Calculated properties

| Crystal | Symmetry | System | Method | Remark | ΔE_sub [eV] |
|---|---|---|---|---|---|
| HfPd₂In | P4/mmm | Mg_In center, biaxially strained by +1.6% in the ordered crystal's own (001) plane, 1 out of 8 | PET-MAD-S 1.6 (machine-learned potential) | - | -0.25 |
| Ca₂PtGe₃ | P6/mmm | Na_Ca center (next to 8 Ge and 4 Pt), on 1 of 8 sublattice sites | DFT-r2SCAN | doubtful | 1.65 |
| wurtzite-stannite Cu₂HgGeS₄ | Pmn2₁ | Bi_Ge center, on 1 of 4 sublattice sites | r2SCAN+SOC | doubtful: it includes the strain energy of another functional's geometry | 1.71 |
| ZrMo2B4 | C2/m | W substituting for Mo, 1 in 10 | rMS-RPBEl | doubtful: it includes the strain energy of another functional's geometry | 0.20 |